DFT results

orthorhombic S4SrTb2 (Pnma, #62) | r2SCAN+rVV10 (remark: 4f moments left out) | total magnetic moment per atom 0.00 μ_B/atom
orthorhombic AgCaLaSe3 (Pnma, #62) | r2SCAN | total magnetic moment per atom 0.00 μ_B/atom
YCuZnAs2 (P3m1) | HSE06 | total magnetic moment per atom 0.00 μ_B/atom
Cr3Si-type Nb3Sb | PBEsol | total magnetic moment per atom 0.00 μ_B/atom
monoclinic N4NbTi4 (Cm, #8) | r2SCAN | total magnetic moment per atom 0.00 μ_B/atom
2H-copper scandium oxide (P6_3/mmc, #194) | r2SCAN+rVV10 | total magnetic moment per atom 0.00 μ_B/atom
perovskite calcium manganite (Pnma, #62) | r2SCANh | total magnetic moment per atom 0.00 μ_B/atom
trigonal K5Li2Sr2Te3 (P-3m1, #164) | r2SCAN+rVV10 (remark: the magnetic order is undecided) | total magnetic moment per atom 0.04 μ_B/atom
rhombohedral Co4S3Sb6Sn3 (R-3, #148) | r2SCAN | total magnetic moment per atom 0.00 μ_B/atom
monoclinic CuLi5O8P2 (Pm, #6) | r2SCAN+U | total magnetic moment per atom 0.00 μ_B/atom
rhombohedral Ca4LaN3 (R-3m, #166) | vdW-DF-cx | total magnetic moment per atom 0.00 μ_B/atom
hexagonal BScSi (P-6m2, #187) | r2SCAN+rVV10 | total magnetic moment per atom 0.00 μ_B/atom
orthorhombic LaNaO6Rh2 (Pmn2_1, #31) | r2SCAN | total magnetic moment per atom 0.20 μ_B/atom
rhombohedral NdSSbTh (R3m, #160) | r2SCAN (remark: 4f moments left out) | total magnetic moment per atom 0.00 μ_B/atom
CaCrP2O7 (Cc) | r2SCAN+U (remark: the magnetic order is undecided) | total magnetic moment per atom 0.36 μ_B/atom
hexagonal MoN3V2 (P-6m2, #187) | r2SCAN | total magnetic moment per atom 0.00 μ_B/atom
TaNb2In (P42/mmc) | r2SCAN | total magnetic moment per atom 0.00 μ_B/atom
cubic Ca2FeH6Pd (Fm-3m, #225) | r2SCAN | total magnetic moment per atom 0.00 μ_B/atom
VCoAs (F-43m) | r2SCAN | total magnetic moment per atom 0.33 μ_B/atom
Mo2CrHg3B6P12 (P-62m) | HSE06 | total magnetic moment per atom 0.04 μ_B/atom
tetragonal CuGa4Ni (P4/mmm, #123) | r2SCAN | total magnetic moment per atom 0.00 μ_B/atom
hexagonal Au4Cs (P-6m2, #187) | r2SCAN+rVV10 | total magnetic moment per atom 0.00 μ_B/atom
rhombohedral Ga4O11V2 (R32, #155) | r2SCAN+D4 | total magnetic moment per atom 0.00 μ_B/atom
tetragonal Bi2ClIO2 (P4/nmm, #129) | r2SCAN+rVV10 | total magnetic moment per atom 0.00 μ_B/atom
rhombohedral MgO12W6 (R3, #146) | r2SCAN | total magnetic moment per atom 0.00 μ_B/atom
rhombohedral BCPSi (R3m, #160) | r2SCAN+rVV10 | total magnetic moment per atom 0.00 μ_B/atom
hexagonal BaPtSb (P-6m2, #187) | r2SCAN+rVV10 | total magnetic moment per atom 0.00 μ_B/atom
monoclinic MgN10Si8 (C2/m, #12) | r2SCAN | total magnetic moment per atom 0.00 μ_B/atom
DyNiB4 (I4/mmm) | r2SCAN (remark: 4f moments left out) | total magnetic moment per atom 0.00 μ_B/atom
orthorhombic CaO5Ti2 (Pmmn, #59) | r2SCAN | total magnetic moment per atom 0.00 μ_B/atom
orthorhombic Au2BeCdCs2Te4 (C222, #21) | r2SCANh | total magnetic moment per atom 0.00 μ_B/atom
Tl3PbZrTe4I (P21/c) | r2SCAN+rVV10 | total magnetic moment per atom 0.00 μ_B/atom